Simulation summary

Calculations on UNi4P2 [P4_2/mnm, #136] with the free ion's multiplets yield an effective magnetic moment of the free f ion at room temperature of 3.7 μ_B.
With the free ion's multiplets, we obtain for Eu2ZnO2Cl4 [P-4m2, #115] an effective magnetic moment of the free f ion at room temperature of 3.1 μ_B.
With the free ion's multiplets, we obtain for UCoSi2 [Cmcm, #63] an effective magnetic moment of the free f ion at room temperature of 3.7 μ_B.
Calculations on U2Rh3Si5 [Ibam] with the free ion's multiplets yield an effective magnetic moment of the free f ion at room temperature of 3.7 μ_B.